Within PBE0-D3(BJ)//ωB97X-D3(BJ), the gas-phase dissociative electron attachment e⁻ + Se(NH2)(NEt2) → Se(NH2) + NEt2⁻ (remark: not checked against measurements) is found to have a thermochemical threshold energy at 0 K of 1.25 eV.
A Cl atom (bonded to 3 Pt of the surface) of the adsorbed product of the step SiH2Cl2 → SiH2Cl* + Cl* on bare Pt(111) (coverage 0.94 per nm²) was studied in PBEsol ΔSCF on r2SCAN+rVV10 geometries (remark: its lab check passed, but had no case like this; the program warned about the relaxation's electronic state; the product may have lower forms), where its core-level Cl 2p3/2 binding energy (from the Fermi level, calibrated to one measured line) equals 198.56 eV.
Within r2SCAN, cleavage through a sheet of C on N sites in the (10-10) plane of AlN [#186] (wurtzite structure, 1.62 C per nm² or 1 per 4 primitive cells of the plane, neutral cell, cut between atomic planes 1.79 Å apart, with Al and N outermost on both sides) is found to have a traction (at a rigid opening of 0.25 Å) of 37.9 GPa, a traction (at a rigid opening of 0.45 Å) of 43.9 GPa, a traction (at a rigid opening of 0.65 Å) of 41.1 GPa, a traction (at a rigid opening of 0.9 Å) of 33.6 GPa, a traction (at a rigid opening of 1.4 Å) of 18.7 GPa and a traction (at a rigid opening of 2.2 Å) of 5.93 GPa.
a single V adatom on clean TiN(100) was studied in rev-vdW-DF2 (remark: the same calculation in r2SCAN+rVV10 missed its lab check on barriers; the program warned about an electronic state), where its hopping diffusion barrier in the easiest direction equals 0.348 eV.
Within optB88-vdW//rev-vdW-DF2, the reaction AlH(hfac)* → Al(hfac)* + H* on Al/Cu-terminated η2-CuAl(001) (axes b < c < a) (hfac: hexafluoroacetylacetonate) (remark: this method puts whole depositions too far uphill) is found to have a reaction energy (each species adsorbed separately) of 0.56 eV.
Within HISS, In_Hf defect near the interface between amorphous HfO₂ and the amorphous In₂O₃ beneath it (1.3 Å into the amorphous HfO2 from interface 1, at a site bonded to 6 O) (remark: one site in one model; involves a charge at which the stack's own anions bond to each other; not converged with the cell's size; the same calculation in HSE06 missed its lab check) is found to have an effective correlation energy U (charge 0) of -1.10 eV.
The Sr–Sr complex (Sr(Hf)–Sr(Hf)) in ordered Hf₀.₅Zr₀.₅O₂ [#7] (polar orthorhombic phase, Hf and Zr in alternate (001) planes, charge -2, atom: O with 1 O at 1.50 Å, 1 Zr at 2.11 Å, 2 Sr at 2.34 to 2.47 Å and 1 Hf at 2.81 Å, 2.3 Å from the defect) was studied in PBEsol ΔSCF on r2SCAN geometries (remark: such values missed their lab check; less sure, as charge may have moved towards the hole), where its core-level O 1s binding-energy shift (relative to the same site in the perfect crystal) equals 2.19 eV and its core-level O 1s binding-energy shift (relative to the mean over O's sites in the perfect crystal) equals 1.96 eV.
the elementary step (CH₃)₃CNH₂* → CH₃C(CH₂)(CH₃)NH₂* + H* on CO-covered Ru(0001) with 7.9 preadsorbed CO per nm² (1.02 nm² cell) was studied in r2SCAN+rVV10//rev-vdW-DF2 (remark: the same calculation in rev-vdW-DF2 missed its lab check on clean surfaces' barriers), where its activation barrier from the adsorbed reactant equals 0.69 eV and its energy of the transition state less that on the clean surface, both relative to the gas equals -0.39 eV.
Within RPBE on r2SCAN geometries, the Ga–vacancy pair moving on the Ti sublattice in Ti₂CN [#141] (an ordered alloy) (remark: not checked against measurements) is found to have a solute-vacancy binding energy (positive if they attract) of 0.10 eV.
Within PBEsol, polar orthorhombic (Pca21) ZrO2 with Ca on 6.25% of the cation sites and Nb on 12.5% of the cation sites (stress-free, one quasi-random Zr26Nb4Ca2O64 cell, uniform polarization reversal with the polar and spacer layers swapping roles) (remark: not checked against measurements) is found to have a switching barrier of 38.0 meV per formula unit, an energy of the reversed state relative to the start, with the dopants left in place of 4.6 meV per formula unit and a spontaneous polarization (half the charge switched along c) of 52.9 μC/cm².
Within PBEsol on HSE06 geometries, interstitial H (charge +1; 4.5 Å into the amorphous Al2O3 from the interface; nearest its centre are H at 0.0 Å, O at 1.0 Å and O at 1.8 Å) in a stack of a-Al₂O₃/(2̄01) β-Ga₂O₃ heterostructure (remark: atoms' shifts narrowly missed their lab check; one small model of the interface; the glass has partly ordered; includes a wider rearrangement of the stack) is found to have an initial-state O 1s binding-energy shift caused by the defect (one atom 2.6 Å from the defect's centre) of 0.24 eV, an initial-state O 1s binding-energy shift caused by the defect (one atom 2.9 Å from the defect's centre) of 0.29 eV, an initial-state O 1s binding-energy shift caused by the defect (one atom 3.0 Å from the defect's centre, the lower in value of 2 sorts there) of 0.15 eV, an initial-state O 1s binding-energy shift caused by the defect (one atom 3.0 Å from the defect's centre, the higher in value of 2 sorts there) of 0.31 eV, an initial-state O 1s binding-energy shift caused by the defect (one atom 3.2 Å from the defect's centre) of 0.36 eV and an initial-state Al 2p binding-energy shift caused by the defect (one atom 3.2 Å from the defect's centre) of 0.29 eV.
Within HSE06, O vacancy decorated with 2 F atoms near the (001) interface of monoclinic HfO₂ on amorphous SiO₂ (0.6 Å into the amorphous SiO2 from interface 1) (remark: one site in one model; a metastable level; this method missed its lab check) is found to have a transition level above valence band of monoclinic HfO2 (+1/0) of 0.85 eV, a transition level above valence band of monoclinic HfO2 (0/-1) of 5.65 eV and a transition level above valence band of monoclinic HfO2 (-1/-2) of 4.96 eV.
Within DD-PBE0 on r2SCAN geometries, gold interstitial in amorphous SiO₂ (charge +1, mean over cells) (remark: the same calculation in r2SCAN missed its lab check; a learned potential made the glass) is found to have a barrier to migrate 10 Å from its lowest site of 0.77 eV.
the gas-phase ligand exchange TaH3Cp2 + AlCl3 → TaH2Cp2Cl + AlHCl2 was studied in ωB97M-V//ωB97X-D3(BJ) (remark: not checked against measurements; the saddle lies below the separated products), where its activation enthalpy at 298 K (from separated reactants, singlet path) equals 2.9 kJ/mol.
A surface O atom (bonded to 2 Zr, and to Al of the adsorbate; level with the adsorbate-free surface's top heavy atom) beside intact adsorbed AlMe2Cl on bare monoclinic ZrO2(-111) (coverage 0.75 per nm²) was studied in PBEsol ΔSCF on r2SCAN+rVV10 geometries (remark: its lab check passed, but had no case like this), where its core-level O 1s binding energy (from the vacuum level of the adsorbate-free surface, calibrated to one measured line) equals 535.26 eV and its core-level O 1s binding-energy shift (relative to the substrate's own line) equals -0.08 eV.
Within r2SCAN, the Ti–O complex (Ti(Si)–O(C)) in 4H-SiC [#186] (4H polytype, charge 0, on the C site with 4 Si at 1.88 to 1.90 Å and the Si site with 4 C at 1.88 to 1.89 Å) (remark: the ground state's spin is unsure) is found to have a Bader charge of Si (mean over 2 atoms 3.5 Å from the defect's centre) of 2.73 e, a Bader charge of C (mean over 2 atoms 3.7 Å from the defect's centre) of -2.75 e and a Bader charge of Si (one atom 3.7 Å from the defect's centre) of 2.73 e.
An O atom (neighbours Ga at 1.84 Å (which has 4 O), Zn at 2.05 Å (4 O), Zn at 2.05 Å (4 O), Zn at 2.09 Å (4 O)) in non-crystalline Ga-Zn oxide of metal composition Ga:Zn = 1:2 (defect-free, quenched sample 5, 1 eV broadening, energy scale calibrated to ZnO's measured peak) was studied in r2SCAN with a full core hole (remark: not checked against measurements; a learned potential made the glass), where its peak cross-section of the O K-edge absorption (the only peak) equals 1.30 Mb.
Within CCSD(T)//ωB97X-D3(BJ), the gas-phase DEA channel LaCl₃(CO) + e⁻ → LaCl₃⁻ + CO (remark: not checked against measurements) is found to have a thermochemical threshold energy at 0 K of -1.02 eV.
The band of the bend of OH bonded to two Al (the 2nd highest in wavenumber of 3 such; 2 modes per cell) at the reacting site before the step O-H* + SiPh(OMe)3 → O-SiPh(OMe)2* + MeOH on hydroxylated alpha-Al₂O₃ (0001) carrying 15.3 × 10¹⁴ bridging OH/cm² (1.4 nm² cell) was studied in r2SCAN+rVV10 (remark: such values missed their lab check in r2SCAN+rVV10; less sure, as it couples to atoms that were held), where its harmonic wavenumber (intensity-weighted mean) equals 807 cm-1 and its harmonic wavenumber with D in place of H equals 637 cm-1.
Within HSE06, a Ti atom occupying a Hf lattice site in ferroelectric orthorhombic HfO₂ (charge +2, spin 1, about C1 symmetry, nucleus: O with 3 Hf at 2.02 to 2.22 Å, 2.66 Å from the atom with the most spin) (remark: a lower, rearranged state exists; the electron may be partly the host's own) is found to have a net p spin on the atom (in its PAW sphere) of 0.053 electrons.
Co(CO)₄(ads) → Co(CO)₃(ads) + CO(ads) on the Si-terminated (111) surface of CoSi₂ at a N(CH₃)₂ precoverage of 2.7 nm⁻² (1.12 nm² cell) was studied in harmonic transition-state theory on rev-vdW-DF2 (remark: this method missed its lab check on clean surfaces' barriers; may be too fast, as any rise to the separated fragments isn't counted), where its log10 of the forward rate constant in s⁻¹ (200 °C) equals 8.8, its log10 of the forward rate constant in s⁻¹ (300 °C) equals 9.4, its log10 of the forward rate constant in s⁻¹ (400 °C) equals 9.9 and its log10 of the reaction probability per collision from the gas (300 °C, if the layer doesn't block it) equals 0.0.
Within r2SCAN with half a core hole, an O atom (of a hydroxyl; neighbours Ga at 1.93 Å (which has 4 O), In at 2.36 Å (6 O), Zn at 2.44 Å (5 O); H at 0.967 Å; 0.97 Å from the defect) at interstitial H (charge +1; as a hydroxyl; nearest metals Ga at 2.5 Å, Zn at 2.7 Å, In at 2.9 Å, Ga at 3.0 Å and In at 3.0 Å) in amorphous InGaZnO4 of low density (5.24 g/cm³) (remark: such values missed their lab check; a learned potential made the glass) is found to have a shift of the onset of the O K-edge absorption (relative to the same atom without the defect) of 2.29 eV and a shift of the centroid of the O K-edge absorption (relative to the same atom without the defect) of 1.17 eV.
Within DD-PBE0 on HSE06 geometries, the Mg–B complex (Mg(Si)–B(Si)) in β-Si₃N₄ [#176] (charge -2, spin 1/2, about Cs symmetry, nucleus: Mg with 4 N at 1.93 to 2.00 Å, part of the defect, 2.0 Å from the atom with the most spin) is found to have a quadrupole coupling eQVzz/h of ²⁵Mg of -6.00 MHz and a net spin on the atom (in its Voronoi cell) of 0.000 electrons.
the dissociative step Si₂Cl₆* → 2 SiCl₃* on the Si-terminated Mo₃Si(110) slab precovered to 8.9 Si nm⁻² (1.35 nm² cell) was studied in harmonic transition-state theory on RPBE//rev-vdW-DF2 (remark: the path may rise further; only an estimate, as no saddle converged; may be too fast, as any rise to the separated fragments isn't counted), where its log10 of the reaction probability per collision from the gas (300 °C) equals -17.9.
The Si–N complex (Si(Ga)–N(P)) in zinc-blende GaP [#216] (charge 0, spin 1/2, about Cs symmetry, nucleus: Ga with 1 N at 2.14 Å and 3 P at 2.39 to 2.40 Å, 3.32 Å from the atom with the most spin, mean of 2 alike) was studied in r2SCAN on HSE06 geometries (remark: probably depends on the cell's size), where its net spin on the atom (in its Voronoi cell) equals 0.076 electrons.
Within r2SCAN, an O atom (bonded to 2 In, 1 Ga and 1 Zn; 3.37 Å from the defect) at interstitial H (charge -1; as a hydroxyl; nearest metals Ga at 2.6 Å, In at 2.7 Å, In at 2.7 Å, Zn at 2.8 Å and Zn at 2.8 Å) in amorphous In-Ga-Zn oxide (In:Ga:Zn = 3:1:2) (remark: not checked against measurements; a learned potential made the glass; metals trap two of the electrons, and in HSE06 such forms are almost never as stable as charge +1; includes a lasting rearrangement of the glass; without the cell's charged background, about 0.2 eV higher per unit of positive charge; with the core hole its sign may differ) is found to have an initial-state O 1s binding-energy shift (relative to its element's mean in the defect-free film) of 0.73 eV and an initial-state O 1s binding-energy shift (relative to the same atom without the defect) of -0.27 eV.
The O–Mg complex (O(C)–Mg(C)) in cubic diamond (C) (charge -1, spin 1/2, about Cs symmetry, nucleus: C with 3 C at 1.48 to 1.50 Å and 1 Mg at 2.55 Å, with the most spin) was studied in r2SCAN on HSE06 geometries (remark: in a test radical the isotropic part was over 25% off the all-electron value), where its isotropic ¹³C hyperfine coupling a equals 198 MHz and its axial ¹³C hyperfine coupling b (A∥ = a + 2b) equals 80.0 MHz.
Within binary-encounter-Bethe (BEB) theory on G0W0 levels//ωB97X-D3(BJ), gaseous Al(MeCp)Me (name: methyl(methylcyclopentadienyl)aluminium) (remark: not checked against measurements) is found to have an electron-impact ionization rate coefficient (Maxwellian electrons, kT = 2 eV) of 1.7e-15 m³/s, an electron-impact ionization rate coefficient (Maxwellian electrons, kT = 3 eV) of 8.6e-15 m³/s, an electron-impact ionization rate coefficient (Maxwellian electrons, kT = 5 eV) of 4.1e-14 m³/s and an electron-impact ionization rate coefficient (Maxwellian electrons, kT = 10 eV) of 1.8e-13 m³/s.
Within harmonic transition-state theory on r2SCAN+rVV10//rev-vdW-DF2, the reaction Mo(PF3)4* → Mo(PF3)3* + PF3* on Mo/Si-terminated tetragonal MoSi2(110) (remark: the same calculation in rev-vdW-DF2 missed its lab check on barriers; an earlier saddle may be higher; no saddle was found on the path) is found to have a log10 of the forward rate constant in s⁻¹ (200 °C) of 10.0, a log10 of the forward rate constant in s⁻¹ (300 °C) of 10.7 and a log10 of the forward rate constant in s⁻¹ (400 °C) of 11.2.
Within r2SCAN on r2SCAN+rVV10 geometries, one N2 molecule in amorphous MgSiO3 (at one cell's lowest site, centred 2.6 Å from the nearest atom of the undisturbed glass, closest contact N to Mg 2.19 Å) (remark: not checked against measurements; a learned potential made the glass; bonds of the glass change) is found to have a solution energy (from the free gas, negative if bound) of 0.56 eV.
An O atom (bonded to 3 In and 1 Ga at 1.89 to 2.28 Å) in non-crystalline In-Ga oxide of metal composition In:Ga = 2:1 (defect-free, quenched sample 8) was studied in r2SCAN (remark: such values missed their lab check; a learned potential made the glass), where its quadrupole coupling C_Q of ¹⁷O equals 2.85 MHz and its field-gradient asymmetry η equals 0.76.
Within PBE0-D3(BJ)/SMD//B3LYP-D4, the SiF-Si bond at a vertex of a ten-atom silicon cage with H caps, as on Si(111), under aqueous H₂O₂/HCl oxidation (3 further explicit waters, etchant at 1 mol/L, its parts already together, multistep oxidation) (remark: this method missed its lab check) is found to have a Gibbs energy of the reactant complex relative to the separated reactants (25 °C) of 29.4 kJ/mol, a Gibbs energy of the intermediate relative to the separated reactants (adduct, 25 °C) of 91.9 kJ/mol, a Gibbs energy of the second transition state relative to the separated reactants (Si-O forms, Si-Si breaks, O-O breaks and H transfer, 25 °C) of 91.4 kJ/mol and a Gibbs energy of the product complex relative to the separated reactants (25 °C) of -458.0 kJ/mol.